Simulation summary

When the CsCl-type RuAl Σ3 (111)[1-10] symmetric tilt boundary with Al replacing Ru (number of solute atoms per unit GB area = 1.62 nm⁻²) is calculated with r²SCAN, the smallest distance between an aluminum atom and any ruthenium atom is 2.40 Å, the d_min(Al-Al) is 2.58 Å, the net atomic charge of the Al solute from Bader analysis is 1.72 e and the grain boundary expansion relative to the clean boundary, measured along the boundary normal is 0.03 Å.